Crystal, Theory, Remark, DC dielectric constant
amorphous Si0.91Al0.09O0.26N1.13, r2SCAN, a learned potential made the glass, 8.264
amorphous Si91B9 oxynitride with 85% N, r2SCAN, a learned potential made the glass, 7.586
"amorphous Y2O3-Al2O3-HfO2-Ta2O5 (29.1 mol% HfO2, 25.6 mol% Al2O3 and 11.1 mol% Ta2O5, balance Y2O3)", r2SCAN, a learned potential made the glass, 18.411
"amorphous SnO2-ZnO-Ga2O3 (27.1 mol% ZnO and 13 mol% Ga2O3, balance SnO2)", r2SCAN, a learned potential made the glass, 13.541
"amorphous Al2O3-SiO2-ZrO2 (40.8 mol% Al2O3 and 8.5 mol% ZrO2, balance SiO2)", r2SCAN, a learned potential made the glass, 7.140
amorphous Al2O3-doped SiO2 (20.5 mol% Al2O3), r2SCAN, a learned potential made the glass, 4.523
amorphous Al0.88La0.12O1.5, r2SCAN, a learned potential made the glass, 10.246
amorphous SnO2-doped Ga2O3 (19.8 mol% SnO2), r2SCAN, a learned potential made the glass, 11.745
"amorphous TiO2-BaO-Nb2O5 (36.7 mol% BaO and 18.3 mol% Nb2O5, balance TiO2)", r2SCAN, a learned potential made the glass, 17.896
amorphous Se50As27Sb23, r2SCAN, a learned potential made the glass, 20.313
amorphous Ga0.56In0.34Sn0.1O1.55, r2SCAN, a learned potential made the glass, 14.177
amorphous Al74B26 oxynitride with 22% N, r2SCAN, a learned potential made the glass, 7.722
amorphous Al61Li20Sr19 oxide, r2SCAN, a learned potential made the glass, 8.877
amorphous Al0.51Ba0.27Si0.16Hf0.06O0.8N0.45, r2SCAN, a learned potential made the glass, 11.227
"amorphous SiO2-GeO2 (41 mol% GeO2, balance SiO2)", r2SCAN, a learned potential made the glass, 4.654
amorphous Si0.63La0.37O1.28N0.36, r2SCAN, a learned potential made the glass, 13.192